Calculated properties

* CoWAs2 (P63/mmc): LDA formation energy -0.23 eV/atom
* Pb6S5 (C2/m): PBEsol formation energy -0.42 eV/atom
* Ga2Mo3 (P4/mbm): LAK formation energy 0.02 eV/atom
* Cu3Pt4 (I4/mmm): r2SCAN formation energy -0.10 eV/atom
* SnMgTe2 (P4/nmm): SOGGA formation energy -0.52 eV/atom
* Cd5SnS2Se4 (C2/m): PBEsol formation energy -0.49 eV/atom
* Ga3Y5 (P6_3/mcm): PET-OMAD-S (machine-learned potential) formation energy -0.52 eV/atom
* Fe2SrBa3S9 (P3m1): HSE06 (remark: not the ground state; doubtful: it includes the strain energy of another functional's geometry) formation energy -1.10 eV/atom
* W7Ta (Cmmm): PBEsol formation energy -0.05 eV/atom
* α-AuTi: PBEsol formation energy -0.47 eV/atom
* ordered In0.375Ga0.625P0.875Sb0.125 (Pm): r2SCAN formation energy -0.35 eV/atom
* AuRuTi4 (P4/mmm): MACE-MPA-0 (machine-learned potential) formation energy -0.45 eV/atom